First-principles data

Task: estimate the CCSD(T)//ωB97X-D3(BJ) result for the gas-phase electron-impact dissociative ionization Rh(C2H4) + e⁻ → C2H4⁺ + Rh + 2e⁻ (remark: not checked against measurements; a ground state's spin is unsure; an atom's spin-orbit lowering may be too small).
Answer: thermochemical reaction threshold ΔE(0 K) 12.25 eV

Task: estimate the B2GP-PLYP-D3(BJ)//ωB97X-D3(BJ) result for the gas-phase ion-pair formation e⁻ + IrOCl2 → IrOCl⁺ + Cl⁻ + e⁻ (remark: not checked against measurements; spin-contaminated).
Answer: thermochemical reaction threshold ΔE(0 K) 9.58 eV

Task: estimate the ωB97M-V//ωB97X-D3(BJ) result for the gas-phase dissociative electron attachment e⁻ + LaCl3(SMe2) → LaCl2(SMe2)⁻ + Cl (remark: not checked against measurements; a ground state's spin is unsure).
Answer: thermochemical reaction threshold ΔE(0 K) 4.91 eV

Q: What does PBE0-D3(BJ)//ωB97X-D3(BJ) give for the Al(AsH3)⁺ + Cl + 2e⁻ channel in electron ionization of gaseous AlCl(AsH3) (remark: not checked against measurements)?
A: The thermochemical reaction threshold ΔE(0 K) is 10.45 eV.

Task: estimate the B2GP-PLYP-D3(BJ)//ωB97X-D3(BJ) result for the gas-phase dissociative ionization e⁻ + In(allyl)Me2 → In(allyl)Me + CH3⁺ + 2 e⁻ (remark: not checked against measurements).
Answer: thermochemical reaction threshold ΔE(0 K) 12.35 eV

Task: estimate the ωB97M-V//ωB97X-D3(BJ) result for the gas-phase DI process e⁻ + InCl(NH2)2 → 2e⁻ + InCl(NH2)⁺ + NH2 (remark: not checked against measurements).
Answer: thermochemical reaction threshold ΔE(0 K) 10.43 eV

Q: What does r2SCAN-D4//ωB97X-D3(BJ) give for dissociative electron capture by gaseous GeF3Cl to give GeF3⁻ and atomic chlorine (remark: not checked against measurements)?
A: The thermochemical reaction threshold ΔE(0 K) is 0.31 eV.

Task: estimate the r2SCAN-D4//ωB97X-D3(BJ) result for the gas-phase dissociative electron attachment e⁻ + BH2(OEt) → BH(OEt) + H⁻ (remark: not checked against measurements).
Answer: thermochemical reaction threshold ΔE(0 K) 3.53 eV

Task: estimate the ωB97M-V//ωB97X-D3(BJ) result for the gas-phase ion-pair formation e⁻ + GeMe3(NCO) → GeMe3⁺ + NCO⁻ + e⁻ (remark: not checked against measurements).
Answer: thermochemical reaction threshold ΔE(0 K) 7.27 eV

Task: estimate the PBE0-D3(BJ)//ωB97X-D3(BJ) result for the gas-phase DEA pathway from Rh(CO)2(NO) to the fragment anion NO⁻ and its neutral counterpart Rh(CO)2 (remark: not checked against measurements).
Answer: thermochemical reaction threshold ΔE(0 K) 1.67 eV

Task: estimate the B2GP-PLYP-D3(BJ)//ωB97X-D3(BJ) result for the gas-phase ion-pair formation e⁻ + Ru(C2Me2)(CO)3 → Ru(C2Me2)(CO)2⁻ + CO⁺ + e⁻ (C2Me2: 2-butyne) (remark: not checked against measurements).
Answer: thermochemical reaction threshold ΔE(0 K) 14.29 eV

Task: estimate the PBE0-D3(BJ)//ωB97X-D3(BJ) result for the gas-phase ion-pair formation e⁻ + SiCl3(OiPr) → SiCl3⁻ + OiPr⁺ (rearranged) + e⁻ (remark: not checked against measurements).
Answer: thermochemical reaction threshold ΔE(0 K) 7.68 eV

Task: estimate the r2SCAN-D4//ωB97X-D3(BJ) result for the gas-phase dissociative electron attachment e⁻ + ZnCl(OtBu) → Zn(OtBu)⁻ + Cl (remark: not checked against measurements).
Answer: thermochemical reaction threshold ΔE(0 K) 2.85 eV

Q: What does B2GP-PLYP-D3(BJ)//ωB97X-D3(BJ) give for ion-pair production in the gas phase (e + TiOF → TiO⁺ + F⁻ + e) (remark: not checked against measurements)?
A: The thermochemical reaction threshold ΔE(0 K) is 9.25 eV.

Q: What does r2SCAN-D4//ωB97X-D3(BJ) give for the gas-phase DI process e⁻ + SbH2(SiH3) → 2e⁻ + SbH2⁺ + SiH3 (remark: not checked against measurements)?
A: The thermochemical reaction threshold ΔE(0 K) is 11.18 eV.

Task: estimate the CCSD(T)//ωB97X-D3(BJ) result for the electron-induced loss of a singly charged fluorine cation from gas-phase TiFCl2 leaving neutral TiCl2 and 2 free electrons (remark: not checked against measurements).
Answer: thermochemical reaction threshold ΔE(0 K) 23.50 eV